1. gas-phase proton-transfer reaction Mo(CH<sub>2</sub>CHCH<sub>2</sub>)<sub>4</sub> + HCl → Mo(CH<sub>2</sub>CHCH<sub>2</sub>)<sub>3</sub>Cl + CH<sub>3</sub>CHCH<sub>2</sub>: r2SCAN-D4//ωB97X-D3(BJ) (remark: the same calculation in ωB97M-V missed its lab check on transition metals' reaction enthalpies) reaction enthalpy at 298 K -70.3 kJ/mol
2. exchange reaction ScHCl<sub>2</sub>(g) + AlH<sub>3</sub>(g) → ScH<sub>2</sub>Cl(g) + AlH<sub>2</sub>Cl(g): PW6B95-D3(BJ)//ωB97X-D3(BJ) (remark: not checked against measurements) reaction enthalpy at 298 K 65.9 kJ/mol
3. gas-phase addition Mo((CH3)3CN)2Cl2 + SiH4 → Mo((CH3)3CNH)((CH3)3CN)(SiH3)Cl2: r2SCAN-D4//ωB97X-D3(BJ) (remark: not checked against measurements) reaction enthalpy at 298 K 1.4 kJ/mol
4. the gas-phase protolysis RhCl3 + CH3C(O)OH → Rh(CH3C(O)O)Cl2 + HCl: PBE0-D3(BJ)//ωB97X-D3(BJ) (remark: the same calculation in ωB97M-V missed its lab check on transition metals' reaction enthalpies; a ground state's spin is unsure) reaction enthalpy at 298 K -34.8 kJ/mol